Computed values

Q: What does G0W0@ωB97X-D3(BJ)//ωB97X-D3(BJ) give for gaseous Sn(iPr)(NMe2)3 (name: tris(dimethylamido)(isopropyl)tin) (remark: not checked against measurements)?
A: The binding energy of occupied level 2 (counted from the highest, with levels of like energy grouped) is 8.6 eV, the binding energy of occupied level 3 (counted from the highest, with levels of like energy grouped) is 9.9 eV, the binding energy of occupied level 4 (counted from the highest, with levels of like energy grouped) is 10.9 eV, the binding energy of occupied level 5 (counted from the highest, with levels of like energy grouped) is 11.3 eV, the binding energy of occupied level 6 (counted from the highest, with levels of like energy grouped) is 12.3 eV and the binding energy of occupied level 7 (counted from the highest, with levels of like energy grouped) is 12.3 eV.